According to PBEsol + a wind-force scattering model, the vacancy-mediated jump of one Pd solute atom into an adjacent vacant Ag site in silver [Fm3̄m] (migration path of 2.9 Å, initial-to-final site vector (0, 0.5, 0.5) in crystal coordinates) (remark: the same calculation in r2SCAN missed its lab check) has an electron-wind coefficient K = Z*_wind ρ for current along the jump (negative for a push along the electron flow) of -109 μΩ·cm.
At the RPBE + a wind-force scattering model level, the jump of one solute Si atom into a neighboring Ta vacancy in Ta [Im-3m] (2.86 Å jump with fractional vector 0.5, 0.5, 0.5) (remark: the same calculation in r2SCAN missed its lab check; its sign is often wrong in transition metals) shows an electron-wind coefficient K = Z*_wind ρ for current along the jump (negative for a push along the electron flow) of 106 μΩ·cm.
According to LAK + a wind-force scattering model, the jump of one solute Ga atom into a neighboring Ru vacancy in Ru [P63/mmc] (2.64 Å jump with fractional vector 0.33, 0.67, 0.5) (remark: the same calculation in r2SCAN missed its lab check; its sign is often wrong in transition metals) has an electron-wind coefficient K = Z*_wind ρ for current along the jump (negative for a push along the electron flow) of 68 μΩ·cm.
At the LAK + a wind-force scattering model level, the exchange of a host W atom with a neighboring W vacancy in pentatungsten trisilicide [I4/mcm] (2.87 Å hop between equivalent W 16k sites, jump vector (0.15, 0, -0.5) in fractional coordinates) (remark: the same calculation in r2SCAN missed its lab check; its sign is often wrong in transition metals) shows an electron-wind coefficient K = Z*_wind ρ for current along the jump (negative for a push along the electron flow) of -262 μΩ·cm.
According to PBEsol + a wind-force scattering model, the vacancy-mediated jump of one Ru solute atom into an adjacent vacant Al site in aluminum [Fm3̄m] (migration path of 2.83 Å, initial-to-final site vector (0, 0.5, 0.5) in crystal coordinates) (remark: the same calculation in r2SCAN missed its lab check) has an electron-wind coefficient K = Z*_wind ρ for current along the jump (negative for a push along the electron flow) of -910 μΩ·cm.
At the RPBE + a wind-force scattering model level, the vacancy-mediated jump of one Ti solute atom into an adjacent vacant W site in tungsten [Im3̄m] (migration path of 2.74 Å, initial-to-final site vector (0.5, 0.5, 0.5) in crystal coordinates) (remark: the same calculation in r2SCAN missed its lab check; the calculated sign isn't robust; its sign is often wrong in transition metals) shows an electron-wind coefficient K = Z*_wind ρ for current along the jump (negative for a push along the electron flow) of 36 μΩ·cm.
According to RPBE + a wind-force scattering model, the exchange of a host Al atom with a neighboring Al vacancy in purple plague [Fm3̄m] (migration path of 3.01 Å, initial-to-final site vector (0, 0, 0.5) in crystal coordinates) (remark: the same calculation in r2SCAN missed its lab check) has an electron-wind coefficient K = Z*_wind ρ for current along the jump (negative for a push along the electron flow) of -73 μΩ·cm.
At the r²SCAN + a wind-force scattering model level, the exchange of a host Al atom with a neighboring Al vacancy in rhodium aluminide [Pm3̄m] (migration path of 2.98 Å, initial-to-final site vector (1, 0, 0) in crystal coordinates) (remark: this method missed its lab check; the calculated sign isn't robust; its sign is often wrong in transition metals) shows an electron-wind coefficient K = Z*_wind ρ for current along the jump (negative for a push along the electron flow) of -5 μΩ·cm.
According to r²SCAN + a wind-force scattering model, the jump of one solute V atom into a neighboring Mo vacancy in Mo [Im-3m] (2.73 Å jump with fractional vector 0.5, 0.5, 0.5) (remark: this method missed its lab check; its sign is often wrong in transition metals) has an electron-wind coefficient K = Z*_wind ρ for current along the jump (negative for a push along the electron flow) of 74 μΩ·cm.
According to PBEsol + a wind-force scattering model, the vacancy-mediated jump of one Pd solute atom into an adjacent vacant Au site in gold [Fm3̄m] (migration path of 2.92 Å, initial-to-final site vector (0, 0.5, 0.5) in crystal coordinates) (remark: the same calculation in r2SCAN missed its lab check) has an electron-wind coefficient K = Z*_wind ρ for current along the jump (negative for a push along the electron flow) of -69 μΩ·cm.
At the LAK + a wind-force scattering model level, the exchange of a host Al atom with a neighboring Al vacancy in HfAl [Cmcm] (migration path of 4.27 Å, initial-to-final site vector (0, 0, 1) in crystal coordinates) (remark: the same calculation in r2SCAN missed its lab check; another atom leaves its site on the way; its sign is often wrong in transition metals) shows an electron-wind coefficient K = Z*_wind ρ for current along the jump (negative for a push along the electron flow) of -86 μΩ·cm.
According to PBEsol + a wind-force scattering model, the exchange of a host Si atom with a neighboring Si vacancy in palladium monosilicide [Pnma] (migration path of 2.76 Å, initial-to-final site vector (-0.35, -0.5, -0.14) in crystal coordinates) (remark: the same calculation in r2SCAN missed its lab check; its sign is often wrong in transition metals) has an electron-wind coefficient K = Z*_wind ρ for current along the jump (negative for a push along the electron flow) of -114 μΩ·cm.
According to PBEsol + a wind-force scattering model, the exchange of a host Mo atom with a neighboring Mo vacancy in Al₈Mo₃ [C2/m] (3.68 Å hop from Mo 2a to Mo 4i, jump vector (0.09, 0, -0.34) in fractional coordinates, β = 101°) (remark: the same calculation in r2SCAN missed its lab check; the scattering model may not suit this case; may be far off, as the crystal has few carriers; another atom leaves its site on the way; the calculated sign isn't robust; its sign is often wrong in transition metals) has an electron-wind coefficient K = Z*_wind ρ for current along the jump (negative for a push along the electron flow) of 635 μΩ·cm.
At the LAK + a wind-force scattering model level, the jump of one solute Ga atom into a neighboring Cu vacancy in Cu [Fm-3m] (2.53 Å jump with fractional vector 0, 0.5, 0.5) (remark: the same calculation in r2SCAN missed its lab check) shows an electron-wind coefficient K = Z*_wind ρ for current along the jump (negative for a push along the electron flow) of -198 μΩ·cm.
According to r²SCAN + a wind-force scattering model, the exchange of a host Mo atom with a neighboring Mo vacancy in trimolybdenum silicide [Pm3̄n] (migration path of 2.44 Å, initial-to-final site vector (0, 0, 0.5) in crystal coordinates) (remark: this method missed its lab check; the calculated sign isn't robust; its sign is often wrong in transition metals) has an electron-wind coefficient K = Z*_wind ρ for current along the jump (negative for a push along the electron flow) of 29 μΩ·cm.
According to PBEsol + a wind-force scattering model, the exchange of a host Rh atom with a neighboring Rh vacancy in rhodium silicide [Pnma] (migration path of 2.84 Å, initial-to-final site vector (-0.5, 0, -0.1) in crystal coordinates) (remark: the same calculation in r2SCAN missed its lab check; may be far off, as the crystal has few carriers; the calculated sign isn't robust; its sign is often wrong in transition metals) has an electron-wind coefficient K = Z*_wind ρ for current along the jump (negative for a push along the electron flow) of -13 μΩ·cm.
At the RPBE + a wind-force scattering model level, the exchange of a host Si atom with a neighboring Si vacancy in iridium monosilicide [Pnma] (migration path of 3.61 Å, initial-to-final site vector (0.14, -0.5, -0.5) in crystal coordinates) (remark: the same calculation in r2SCAN missed its lab check; the crystal distorts easily, so it may depend on the cell; may depend on the cell's size; its sign is often wrong in transition metals) shows an electron-wind coefficient K = Z*_wind ρ for current along the jump (negative for a push along the electron flow) of 241 μΩ·cm.
At the LAK + a wind-force scattering model level, the exchange of a host Y atom with a neighboring Y vacancy in Al₃Y [P6₃/mmc] (migration path of 4.29 Å, initial-to-final site vector (0.33, 0.67, 0.5) in crystal coordinates) (remark: the same calculation in r2SCAN missed its lab check; may depend on the cell's size; its sign is often wrong in transition metals) shows an electron-wind coefficient K = Z*_wind ρ for current along the jump (negative for a push along the electron flow) of -256 μΩ·cm.
At the r²SCAN + a wind-force scattering model level, the exchange of a host Zr atom with a neighboring Zr vacancy in dizirconium silicide [I4/mcm] (migration path of 2.96 Å, initial-to-final site vector (-0.32, -0.32, 0) in crystal coordinates) (remark: this method missed its lab check; rough, as the atom's moment jumps along the path; not relaxed in its magnetic state; its sign is often wrong in transition metals) shows an electron-wind coefficient K = Z*_wind ρ for current along the jump (negative for a push along the electron flow) of 271 μΩ·cm.
According to LAK + a wind-force scattering model, the exchange of a host Au atom with a neighboring Au vacancy in AuAl [P2₁/m] (atom moves 2.96 Å from the 2e gold site lying 2.61 Å from its nearest neighbor, aluminum, to a symmetry-related site, a shift of (0.38, -0.5, 0.04) in direct coordinates, unit cell with β = 92°) (remark: the same calculation in r2SCAN missed its lab check) has an electron-wind coefficient K = Z*_wind ρ for current along the jump (negative for a push along the electron flow) of -265 μΩ·cm.
At the LAK + a wind-force scattering model level, the exchange of a host Al atom with a neighboring Al vacancy in CuAl [C2/m] (diffusion step of 2.9 Å between crystallographically equivalent Al sites on 4i, each with Cu as closest atom at 2.50 Å, displacement 0.25, 0, 0.01 in lattice coordinates, cell setting with β = 125°) (remark: the same calculation in r2SCAN missed its lab check) shows an electron-wind coefficient K = Z*_wind ρ for current along the jump (negative for a push along the electron flow) of -73 μΩ·cm.